crystal; symmetry; theory; remark; net magnetic moment [μB per atom]
Cd2Pd; P4/mmm, tetragonal; r2SCAN meta-GGA; -; 0.00
SrHF3; P4/nmm, tetragonal; r2SCAN meta-GGA; -; 0.00
Ag5PSe4Cl2; Amm2, orthorhombic; r2SCAN+rVV10; -; 0.00
Sc3CSb; Pm-3m, cubic; r2SCAN meta-GGA; -; 0.00
Ta2AlScO8; Cm, monoclinic; r2SCAN meta-GGA; -; 0.00
TaW2H8; P4/mmm; r2SCAN meta-GGA; -; 0.00
Bi2O2BrCl3; Cm, monoclinic; r2SCAN meta-GGA; -; 0.00
AuCuAg2I4; I-4, tetragonal; r2SCAN+rVV10; -; 0.00
UZr3C4; I4/mmm; r2SCAN meta-GGA; -; 0.00
BeNaBN2; Fmmm, orthorhombic; r2SCAN meta-GGA; -; 0.00
PtInSn; F-43m; r2SCAN+rVV10; -; 0.00
IrRhNi; Imm2, orthorhombic; DFT (PBEsol); -; 0.00
ThCs2Cl6; Fm-3m, cubic; r2SCAN+rVV10; -; 0.00
Si2P4O3F2; C2; r2SCAN meta-GGA; -; 0.00
Ti2SrBaO6; R3m, rhombohedral; r2SCAN meta-GGA; -; 0.00
In3TlI4; Pm, monoclinic; r2SCAN+rVV10; -; 0.00
ReZrNaH6; P6_3mc, hexagonal; r2SCAN meta-GGA; -; 0.00
AgLi4Cl5; I4/mmm, tetragonal; r2SCAN+rVV10; -; 0.00
PaTlO4; I4_1/a, tetragonal; r2SCAN meta-GGA; -; 0.00
Re2AlSi; P4/mmm; r2SCAN meta-GGA; -; 0.00
YTeBr; P21/m; r2SCAN+D4; -; 0.00
ThSe3; P2_1/m, monoclinic; rev-vdW-DF2; -; 0.00
orthorhombic CoTe2; Pnnm, orthorhombic; r2SCAN meta-GGA; -; 0.33
Cs2KYF6; Fm-3m; r2SCAN+rVV10; -; 0.00
AcLaO2Te; Cmcm, orthorhombic; r2SCAN meta-GGA; -; 0.00
Cs3SbSe4; P2_1/m, monoclinic; r2SCAN+rVV10; -; 0.00
Sr4N2Te; P2/m, monoclinic; r2SCAN+rVV10; -; 0.00
Ho6WO12; R-3; r2SCAN meta-GGA; 4f moments left out; 0.00
NiLi; P-6m2, hexagonal; r2SCAN meta-GGA; -; 0.00
LiTaMnAs; F-43m; r2SCAN meta-GGA; -; 0.00
GaPtDy; Pnma, orthorhombic; r2SCAN meta-GGA; 4f moments left out; 0.00
rock-salt CdSe; -; r2SCAN meta-GGA; -; 0.00